| Formula | Case | Theory | Remark | Be character of the CBM |
|---|---|---|---|---|
| Be-doped rock-salt MgO (6 Be replacing Mg in 16 formula units) | one SQS realization, zero-stress geometry, s.g. P1 | r2SCAN+rVV10 | not checked against measurements; the rock-salt cell is probably only metastable; the rock-salt cell is far from its ideal form | 0.13 |